Computed values

Crystal & Symmetry & Theory & Remark & Result \\
\hline
Y2LaInO & P4/mmm, no. 123 & PBEsol & doubtful & ρph(300 K) along c 28.45 micro-ohm cm \\
MgGa2TeSe3 & P1 & rev-vdW-DF2 & - & directionally averaged hole effective mass (harmonic mean) 0.342 m0 \\